Calculated properties

| compound | symmetry | theory | result |
|---|---|---|---|
| AgScO2 | No. 194 | r²SCAN | highest phonon frequency ω_max 689 cm⁻¹; highest LO phonon frequency at Γ 689 cm⁻¹; average phonon frequency 313 cm⁻¹; Debye temperature from the mean lattice vibrational frequency 601 K; widest phononic band gap 0 cm⁻¹; zero-point vibrational energy 58.2 meV per atom |
| LaY3V4O16 | C222 | r²SCAN | highest phonon frequency ω_max 963 cm⁻¹; highest LO phonon frequency at Γ 960 cm⁻¹; average phonon frequency 384 cm⁻¹; Debye temperature from the mean lattice vibrational frequency 736 K; widest phononic band gap 262 cm⁻¹; zero-point vibrational energy 71.3 meV per atom |
| Gd4Hf3O12 | No. 2 | r²SCAN | highest phonon frequency ω_max 740 cm⁻¹; average phonon frequency 323 cm⁻¹; Debye temperature from the mean lattice vibrational frequency 621 K; widest phononic band gap 26 cm⁻¹; zero-point vibrational energy 60.2 meV per atom; specific isochoric heat capacity cv at T = 298 K 0.278 J g⁻¹ K⁻¹ |
| Na2GdCl5 | Pnma | r²SCAN | highest phonon frequency ω_max 274 cm⁻¹; average phonon frequency 136 cm⁻¹; Debye temperature from the mean lattice vibrational frequency 262 K; widest phononic band gap 0 cm⁻¹; zero-point vibrational energy 25.4 meV per atom; specific isochoric heat capacity cv at T = 298 K 0.502 J g⁻¹ K⁻¹ |